Simulation summary

At the AMSET (on r2SCAN's bands) level, hexagonal AlO<sub>3</sub>Y [P6<sub>3</sub>cm, hexagonal] (wavelength: 193, thickness: 2000, diameter: 50, bias: 3, gap: HSE06, bands: semilocal) shows an electron drift mobility in the photodiode of 148.4 cm²/(V s) and a mobility μ<sub>p</sub> of holes in the photodiode material of 10.7 cm²/(V s). According to AMSET (on HSE06's bands), orthorhombic As<sub>2</sub>InRbZn [Pnma, orthorhombic] (wavelength: 940, thickness: 600, diameter: 5, bias: 1.2, gap: HSE06, bands: hse06) has an electron drift mobility in the photodiode of 1454.5 cm²/(V s) and a mobility μ<sub>p</sub> of holes in the photodiode material of 127.9 cm²/(V s). At the AMSET (on r2SCAN's bands) level, rhombohedral GeSe [R3m, rhombohedral] (wavelength: 670, thickness: 2500, diameter: 30, bias: 5, gap: HSE06, bands: semilocal) shows an electron drift mobility in the photodiode of 218.0 cm²/(V s) and a mobility μ<sub>p</sub> of holes in the photodiode material of 153.7 cm²/(V s). According to AMSET (on r2SCAN's bands), triclinic ordered GeSe<sub>0.875</sub>S<sub>0.125</sub> [P-1, triclinic] has an electron drift mobility in the photodiode of 250.8 cm²/(V s) and a mobility μ<sub>p</sub> of holes in the photodiode material of 30.0 cm²/(V s). According to AMSET (on r2SCAN's bands), orthorhombic CdGeSe<sub>3</sub> [C222, orthorhombic] (wavelength: 470, thickness: 500, diameter: 20, bias: 1.2, gap: HSE06, bands: semilocal) has an electron drift mobility in the photodiode of 145.7 cm²/(V s) and a mobility μ<sub>p</sub> of holes in the photodiode material of 11.3 cm²/(V s). At the AMSET (on r2SCAN's bands) level, HgZn2Te3 [Imm2] (wavelength: 670, thickness: 2500, diameter: 30, bias: 5, gap: HSE06, bands: semilocal) shows an electron drift mobility in the photodiode of 1000.3 cm²/(V s) and a mobility μ<sub>p</sub> of holes in the photodiode material of 55.9 cm²/(V s). According to AMSET (on r2SCAN's bands), monoclinic As<sub>8</sub>Cd<sub>2</sub>Cl<sub>12</sub>Hg<sub>13</sub> [P2<sub>1</sub>/c, monoclinic] has an electron drift mobility in the photodiode of 8.1 cm²/(V s) and a mobility μ<sub>p</sub> of holes in the photodiode material of 4.9 cm²/(V s). According to AMSET (on r2SCAN's bands), monoclinic O<sub>7</sub>Si<sub>2</sub>Tl<sub>2</sub> [C2/m, monoclinic] (wavelength: 248, thickness: 2000, diameter: 80, bias: 5, gap: HSE06, bands: semilocal) has an electron drift mobility in the photodiode of 62.2 cm²/(V s) and a mobility μ<sub>p</sub> of holes in the photodiode material of 6.9 cm²/(V s). At the AMSET (on r2SCAN's bands) level, ZnAl2GeN4 [Pmn21] (wavelength: 193, thickness: 2000, diameter: 80, bias: 5, gap: HSE06, bands: semilocal) shows an electron drift mobility in the photodiode of 773.9 cm²/(V s) and a mobility μ<sub>p</sub> of holes in the photodiode material of 38.1 cm²/(V s). According to AMSET (on r2SCAN's bands), Sc4In2O9 [P-3c1] (wavelength: 213, thickness: 1200, diameter: 40, bias: 3, gap: HSE06, bands: semilocal) has an electron drift mobility in the photodiode of 166.9 cm²/(V s) and a mobility μ<sub>p</sub> of holes in the photodiode material of 6.0 cm²/(V s). At the AMSET (on HSE06's bands) level, orthorhombic InSbSe [Pnma, orthorhombic] (wavelength: 980, thickness: 1000, diameter: 20, bias: 1, gap: HSE06, bands: hse06) shows an electron drift mobility in the photodiode of 571.6 cm²/(V s) and a mobility μ<sub>p</sub> of holes in the photodiode material of 80.6 cm²/(V s). At the AMSET (on r2SCAN's bands) level, beta′-MoO3 [P21/c] (wavelength: 355, thickness: 2000, diameter: 50, bias: 3, gap: HSE06, bands: semilocal) shows an electron drift mobility in the photodiode of 69.2 cm²/(V s) and a mobility μ<sub>p</sub> of holes in the photodiode material of 8.0 cm²/(V s). According to AMSET (on r2SCAN's bands), hexagonal As<sub>2</sub>CaO<sub>6</sub> [P6<sub>3</sub>/mcm, hexagonal] (wavelength: 193, thickness: 2000, diameter: 80, bias: 5, gap: HSE06, bands: semilocal) has an electron drift mobility in the photodiode of 63.8 cm²/(V s) and a mobility μ<sub>p</sub> of holes in the photodiode material of 4.6 cm²/(V s). According to AMSET (on r2SCAN's bands), beta-GaS [P63/mmc] has an electron drift mobility in the photodiode of 90.9 cm²/(V s) and a mobility μ<sub>p</sub> of holes in the photodiode material of 67.4 cm²/(V s). According to AMSET (on r2SCAN's bands), orthorhombic BaGe<sub>2</sub>O<sub>5</sub> [Cmce, orthorhombic] has an electron drift mobility in the photodiode of 66.9 cm²/(V s) and a mobility μ<sub>p</sub> of holes in the photodiode material of 2.3 cm²/(V s). At the AMSET (on r2SCAN's bands) level, trigonal AlGe<sub>2</sub>LaO<sub>9</sub>Sr<sub>2</sub> [P3m1, trigonal] (wavelength: 248, thickness: 2000, diameter: 50, bias: 3, gap: HSE06, bands: semilocal) shows an electron drift mobility in the photodiode of 157.8 cm²/(V s) and a mobility μ<sub>p</sub> of holes in the photodiode material of 10.5 cm²/(V s). At the AMSET (on HSE06's bands) level, cubic As<sub>4</sub>GeSe<sub>8</sub> [F-43m, cubic] shows an electron drift mobility in the photodiode of 214.9 cm²/(V s) and a mobility μ<sub>p</sub> of holes in the photodiode material of 45.0 cm²/(V s). At the AMSET (on r2SCAN's bands) level, monoclinic As<sub>2</sub>O<sub>8</sub>Te [P2<sub>1</sub>/c, monoclinic] (wavelength: 266, thickness: 1200, diameter: 40, bias: 3, gap: HSE06, bands: semilocal) shows an electron drift mobility in the photodiode of 95.5 cm²/(V s) and a mobility μ<sub>p</sub> of holes in the photodiode material of 4.9 cm²/(V s). At the AMSET (on r2SCAN's bands) level, monoclinic PSe [P2<sub>1</sub>/c, monoclinic] shows an electron drift mobility in the photodiode of 41.6 cm²/(V s) and a mobility μ<sub>p</sub> of holes in the photodiode material of 7.0 cm²/(V s). According to AMSET (on r2SCAN's bands), MgGa2Te4 [I-4] (wavelength: 430, thickness: 400, diameter: 20, bias: 0.8, gap: HSE06, bands: semilocal) has an electron drift mobility in the photodiode of 94.6 cm²/(V s) and a mobility μ<sub>p</sub> of holes in the photodiode material of 49.5 cm²/(V s). According to AMSET (on HSE06's bands), rhombohedral Ge<sub>4</sub>MgS<sub>2</sub> [R-3m, rhombohedral] (wavelength: 850, thickness: 1500, diameter: 30, bias: 3, gap: HSE06, bands: hse06) has an electron drift mobility in the photodiode of 1282.9 cm²/(V s) and a mobility μ<sub>p</sub> of holes in the photodiode material of 554.0 cm²/(V s). According to AMSET (on r2SCAN's bands), K2NiF4-type Ba<sub>2</sub>O<sub>4</sub>Sn (wavelength: 248, thickness: 2000, diameter: 50, bias: 3, gap: HSE06, bands: semilocal) has an electron drift mobility in the photodiode of 51.4 cm²/(V s) and a mobility μ<sub>p</sub> of holes in the photodiode material of 3.7 cm²/(V s). According to AMSET (on r2SCAN's bands), tetragonal Al<sub>2</sub>BiSe<sub>4</sub> [P4/nnc, tetragonal] has an electron drift mobility in the photodiode of 4.3 cm²/(V s) and a mobility μ<sub>p</sub> of holes in the photodiode material of 2.8 cm²/(V s). According to AMSET (on r2SCAN's bands), SrNdGaGeO6 [P-1] (wavelength: 248, thickness: 2000, diameter: 50, bias: 3, gap: G0W0, bands: semilocal) has an electron drift mobility in the photodiode of 114.3 cm²/(V s) and a mobility μ<sub>p</sub> of holes in the photodiode material of 9.9 cm²/(V s). At the AMSET (on r2SCAN's bands) level, rhombohedral ordered In<sub>0.5</sub>Ga<sub>0.5</sub>S [R3m, rhombohedral] (wavelength: 355, thickness: 2000, diameter: 50, bias: 3, gap: HSE06, bands: semilocal) shows an electron drift mobility in the photodiode of 265.3 cm²/(V s) and a mobility μ<sub>p</sub> of holes in the photodiode material of 19.3 cm²/(V s). At the AMSET (on r2SCAN's bands) level, La3Ga5O12 [Ia-3d] (wavelength: 213, thickness: 1200, diameter: 40, bias: 3, gap: HSE06, bands: semilocal) shows an electron drift mobility in the photodiode of 122.1 cm²/(V s) and a mobility μ<sub>p</sub> of holes in the photodiode material of 4.3 cm²/(V s). According to AMSET (on HSE06's bands), Ge3O3N2 [Cmc21] (wavelength: 248, thickness: 2000, diameter: 50, bias: 3, gap: HSE06, bands: hse06) has an electron drift mobility in the photodiode of 83.2 cm²/(V s) and a mobility μ<sub>p</sub> of holes in the photodiode material of 5.8 cm²/(V s). According to AMSET (on r2SCAN's bands), trigonal P<sub>2</sub>Pd<sub>3</sub>S<sub>2</sub>Se<sub>6</sub> [P-3m1, trigonal] has an electron drift mobility in the photodiode of 233.1 cm²/(V s) and a mobility μ<sub>p</sub> of holes in the photodiode material of 41.4 cm²/(V s). At the AMSET (on r2SCAN's bands) level, zincblende NY (wavelength: 266, thickness: 1000, diameter: 30, bias: 2, gap: HSE06, bands: semilocal) shows an electron drift mobility in the photodiode of 53.3 cm²/(V s) and a mobility μ<sub>p</sub> of holes in the photodiode material of 36.3 cm²/(V s). According to AMSET (on r2SCAN's bands), orthorhombic Al<sub>4</sub>As<sub>2</sub>S<sub>3</sub> [Pca2<sub>1</sub>, orthorhombic] (wavelength: 266, thickness: 1200, diameter: 40, bias: 3, gap: HSE06, bands: semilocal) has an electron drift mobility in the photodiode of 96.4 cm²/(V s) and a mobility μ<sub>p</sub> of holes in the photodiode material of 5.2 cm²/(V s). According to AMSET (on r2SCAN's bands), rhombohedral KO<sub>2</sub>Tm [R-3m, rhombohedral] (wavelength: 213, thickness: 1200, diameter: 40, bias: 3, gap: HSE06, bands: semilocal, hole mobility: 2.5) (remark: with an input set by hand) has an electron drift mobility in the photodiode of 36.4 cm²/(V s). At the AMSET (on HSE06's bands) level, tetragonal As<sub>2</sub>MgSi [P-42c, tetragonal] (wavelength: 850, thickness: 600, diameter: 5, bias: 1.2, gap: HSE06, bands: hse06) shows an electron drift mobility in the photodiode of 801.5 cm²/(V s) and a mobility μ<sub>p</sub> of holes in the photodiode material of 267.2 cm²/(V s).